## La$_8$GeP$_3$Te$_4$ in R-3m
r²SCAN+rVV10 results
nearest-neighbour bond length d(La–P): 3.01 Å
nearest-neighbour bond length d(La–Ge): 3.03 Å
nearest-neighbour bond length d(La–Te): 3.26 Å

## H$_5$Se in Cm
r²SCAN+rVV10 results
first-neighbor distance r(H–H): 0.74 Å
nearest-neighbour bond length d(H–Se): 1.47 Å

## RaGd2PdO5 in P4/mbm
r2SCAN results
nearest-neighbour bond length d(Pd–O): 2.01 Å
nearest-neighbour bond length d(Gd–O): 2.27 Å
nearest-neighbour bond length d(Ra–O): 2.96 Å

## CrRh$_5$Ir$_2$ in I4/mmm
r2SCAN results
nearest-neighbour bond length d(Cr–Rh): 2.68 Å
nearest-neighbour bond length d(Rh–Ir): 2.68 Å

## Cs$_2$SrH$_4$ in I4/mmm
r²SCAN+rVV10 results
nearest-neighbour bond length d(Sr–H): 2.39 Å
nearest-neighbour bond length d(Cs–H): 3.04 Å

## LaRhBr in R-3m
r²SCAN+rVV10 results
first-neighbor distance r(Rh–Rh): 2.50 Å
nearest-neighbour bond length d(La–Rh): 3.10 Å
nearest-neighbour bond length d(La–Br): 3.12 Å

## Ti9Cr4Ni in P63/mmc
r2SCAN results
nearest-neighbour bond length d(Ti–Ni): 2.40 Å
first-neighbor distance r(Cr–Cr): 2.49 Å
nearest-neighbour bond length d(Ti–Cr): 2.64 Å

## LiMn$_2$O$_2$(SO$_4$)$_2$ in P1
r²SCAN+U results
nearest-neighbour bond length d(S–O): 1.46 Å
nearest-neighbour bond length d(Mn–O): 1.80 Å
nearest-neighbour bond length d(Li–O): 1.94 Å

## In$_2$Ga in I4/mcm
r2SCAN results
first-neighbor distance r(Ga–Ga): 2.81 Å
nearest-neighbour bond length d(In–Ga): 3.04 Å

## PoI in C2/m
r²SCAN+rVV10 results
nearest-neighbour bond length d(Po–I): 2.89 Å
first-neighbor distance r(Po–Po): 3.08 Å

## Sc$_5$Mg$_5$Ag$_2$ in C2/m
r2SCAN results
nearest-neighbour bond length d(Sc–Ag): 2.66 Å
nearest-neighbour bond length d(Sc–Mg): 3.02 Å
first-neighbor distance r(Mg–Mg): 3.04 Å

## Sr$_2$MgPt$_4$Sb$_3$ in P-4m2
r2SCAN results
nearest-neighbour bond length d(Pt–Sb): 2.62 Å
nearest-neighbour bond length d(Mg–Pt): 2.67 Å
nearest-neighbour bond length d(Sr–Pt): 3.47 Å

## K$_3$NaHf$_2$Se$_6$ in C2/m
r²SCAN+rVV10 results
nearest-neighbour bond length d(Hf–Se): 2.69 Å
nearest-neighbour bond length d(Na–Se): 2.92 Å
nearest-neighbour bond length d(K–Se): 3.12 Å

## NbTeO$_5$ in P1
r2SCAN results
nearest-neighbour bond length d(Nb–O): 1.79 Å
nearest-neighbour bond length d(Te–O): 1.88 Å

## PbCd(SeO$_3$)$_2$ in R-3
r2SCAN results
nearest-neighbour bond length d(Se–O): 1.71 Å
nearest-neighbour bond length d(Cd–O): 2.34 Å
nearest-neighbour bond length d(Pb–O): 2.65 Å

## Y$_3$PdCu$_3$ in Imm2
r2SCAN results
nearest-neighbour bond length d(Pd–Cu): 2.47 Å
first-neighbor distance r(Cu–Cu): 2.48 Å
nearest-neighbour bond length d(Y–Cu): 2.81 Å
nearest-neighbour bond length d(Y–Pd): 2.85 Å

## Sr$_3$Cu$_2$Ga$_4$ in C2/m
r2SCAN results
nearest-neighbour bond length d(Cu–Ga): 2.45 Å
nearest-neighbour bond length d(Sr–Ga): 3.27 Å

## GaCr$_2$O$_6$ in P4$_2$/mnm
r²SCAN+U results
nearest-neighbour bond length d(Cr–O): 1.87 Å
nearest-neighbour bond length d(Ga–O): 1.95 Å

## BaMg$_2$Zn in R3m
r2SCAN results
nearest-neighbour bond length d(Mg–Zn): 2.79 Å
first-neighbor distance r(Mg–Mg): 2.93 Å
nearest-neighbour bond length d(Ba–Zn): 3.54 Å

## Au2AsP2 in C2/m
r2SCAN results
first-neighbor distance r(P–P): 2.20 Å
nearest-neighbour bond length d(Au–P): 2.35 Å
nearest-neighbour bond length d(As–P): 2.36 Å

## monoclinic Cl8 Mn1 Na1 Sn2 in No. 10
r²SCAN+U+rVV10 results
nearest-neighbour bond length d(Mn–Cl): 2.51 Å
nearest-neighbour bond length d(Sn–Cl): 2.69 Å
nearest-neighbour bond length d(Na–Cl): 2.77 Å

## ScMgRhPd in F-43m
r2SCAN results
nearest-neighbour bond length d(Mg–Rh): 2.76 Å
nearest-neighbour bond length d(Sc–Pd): 2.76 Å
nearest-neighbour bond length d(Sc–Rh): 2.76 Å

## GeSbF5 in P1
r²SCAN+rVV10 results
nearest-neighbour bond length d(Ge–F): 1.81 Å
nearest-neighbour bond length d(Sb–F): 1.93 Å

## MgMnP in Pnma
r2SCAN results
nearest-neighbour bond length d(Mn–P): 2.43 Å
nearest-neighbour bond length d(Mg–P): 2.65 Å

## Ba$_4$MgTa$_{10}$O$_{30}$ in Imm2
r2SCAN results
nearest-neighbour bond length d(Ta–O): 1.90 Å
nearest-neighbour bond length d(Mg–O): 2.13 Å
nearest-neighbour bond length d(Ba–O): 2.67 Å

## K$_3$AgCu$_2$Br$_8$ in P-3m1
r²SCAN+rVV10 results
nearest-neighbour bond length d(Cu–Br): 2.29 Å
nearest-neighbour bond length d(Ag–Br): 2.72 Å
nearest-neighbour bond length d(K–Br): 3.12 Å

## C$_{14}$H$_8$Cl$_4$N$_2$OS in P-1
r²SCAN+rVV10 results
nearest-neighbour bond length d(S–Cl): 2.40 Å

## CeTiGe in I4/mmm
r2SCAN results
nearest-neighbour bond length d(Ti–Ge): 2.78 Å
nearest-neighbour bond length d(Ce–Ge): 3.08 Å

## La$_2$Pt$_3$Sn in P6$_3$/mmc
r2SCAN results
first-neighbor distance r(Pt–Pt): 2.62 Å
nearest-neighbour bond length d(Pt–Sn): 2.62 Å
nearest-neighbour bond length d(La–Pt): 3.25 Å

## SrCuSi2 in Pnma
r2SCAN results
first-neighbor distance r(Si–Si): 2.36 Å
nearest-neighbour bond length d(Cu–Si): 2.46 Å
nearest-neighbour bond length d(Sr–Si): 3.13 Å

## RbKPuF$_6$ in P-31c
r²SCAN+U results
nearest-neighbour bond length d(Pu–F): 2.16 Å
nearest-neighbour bond length d(K–F): 2.66 Å
nearest-neighbour bond length d(Rb–F): 2.83 Å

## Lu$_2$GaSbO$_7$ in Imma
r2SCAN results
nearest-neighbour bond length d(Sb–O): 1.96 Å
nearest-neighbour bond length d(Ga–O): 1.97 Å
nearest-neighbour bond length d(Lu–O): 2.16 Å